[r²SCAN+rVV10] monoclinic Mg3GeSi4N8 [C2, #5], neutral Mg vacancy (V_Mg) (site 2 of 2), 32-atom host supercell, chemical potentials taken from the elemental phases (remark: doubtful: it includes the strain energy of another functional's geometry): formation energy = 1.94 eV
[r²SCAN+rVV10] orthorhombic In4NP3 [Amm2, #38], neutral N vacancy (V_N), 32-atom host supercell, chemical potentials taken from the elemental phases: formation energy = 0.93 eV
[GGA-PBEsol] trigonal Sr3Si5 [P31m, #157], neutral He interstitial (He_i), 24-atom host supercell, chemical potentials taken from the elemental phases: formation energy = 0.39 eV
[vdW-DF2] orthorhombic Cu14AlSn [Amm2, #38], neutral Cu vacancy (V_Cu) (site 7 of 7), 48-atom host supercell, chemical potentials taken from the elemental phases (remark: doubtful: it includes the strain energy of another functional's geometry): formation energy = -0.21 eV
[HSE06] monoclinic Rb2OsO2F4 [C2/m, #12], neutral F vacancy (V_F), 36-atom host supercell, chemical potentials taken from the elemental phases (remark: doubtful: it includes the strain energy of another functional's geometry): formation energy = 3.77 eV
[HSE06] orthorhombic ordered Zr0.75Ti0.25N [Cmmm, #65], neutral N vacancy (V_N) (next to 2 Ti and 4 Zr), 32-atom host supercell, chemical potentials taken from the elemental phases (remark: doubtful: it includes the strain energy of another functional's geometry): formation energy = 2.83 eV
[PET-OMAD-S (machine-learned potential)] monoclinic LaZnAl [C2/m, #12], neutral C interstitial (C_i), 24-atom host supercell, chemical potentials taken from the elemental phases: formation energy = 0.67 eV
[r²SCAN] monoclinic MnBiS2Br [C2/m, #12], neutral S vacancy (V_S) (4-fold site), 30-atom host supercell, chemical potentials taken from the elemental phases (remark: not the ground state): formation energy = 2.30 eV
[r²SCAN+rVV10] Ti3VMn4 [P4/mmm], neutral Mn-on-V antisite, 32-atom cell, from the pure elements: formation energy = 0.96 eV
[GGA-PBEsol] monoclinic H4MnO2Cl2 [C2/m, #12], neutral Cu interstitial (Cu_i), 36-atom host supercell, chemical potentials taken from the elemental phases (remark: not the ground state): formation energy = 2.80 eV
[LDA] trigonal RbHgTlCl6 [P312, #149], neutral O interstitial (O_i), 27-atom host supercell, chemical potentials taken from the elemental phases (remark: doubtful: it includes the strain energy of another functional's geometry): formation energy = 0.21 eV
[optB88-vdW] NbMo3S4Se4 [P-6m2], neutral S-on-Se antisite (next to 3 Mo), 36-atom cell, from the pure elements (remark: doubtful: it includes the strain energy of another functional's geometry): formation energy = -0.77 eV
[GGA-PBEsol] orthorhombic Na4Ag2SbBi [Amm2, #38], neutral antisite Bi on the Na sublattice (Bi_Na) (site 2 of 2), 32-atom host supercell, chemical potentials taken from the elemental phases: formation energy = 1.19 eV
[r²SCAN] MnWO4 [P2/c], neutral O vacancy (next to 1 Mn and 2 W), 24-atom cell, from the pure elements: formation energy = 5.41 eV
[r²SCAN+rVV10] trigonal MoCrC2 [P-3m1, #164], neutral C vacancy (V_C) (site 1 of 2), 32-atom host supercell, chemical potentials taken from the elemental phases: formation energy = 0.96 eV
[GGA-PBEsol] LaRhC2 [P41], neutral Rh vacancy, 32-atom cell, from the pure elements: formation energy = 2.30 eV